Calculated properties

formula  space group  theory  electron density-of-states effective mass [m_e]  effective density of states for electrons at room temperature [per cm³]  gap to the next-higher conduction band [eV]  effective hole mass [m_e]  density of states effective mass of holes [m_e]  hole effective density of states (Nv) at room temperature [per cm³]
RbKPoSe₄  No. 8  r2SCAN+rVV10  1.6  5.3e+19  0.67  0.56  0.66  1.4e+19
AgNb₃O₈  No. 72  DFT-r2SCAN  3.0  1.3e+20  0.68  4.0  5.7  3.4e+20
C₁₂H₉ClN₄O₃  No. 9  r2SCAN+rVV10  8.0  5.7e+20  0.01  4.6  7.6  5.3e+20
Ag₂GaSbSe₄  No. 82  r2SCAN+rVV10  0.88  2.1e+19  0.71  0.76  1.8  6.2e+19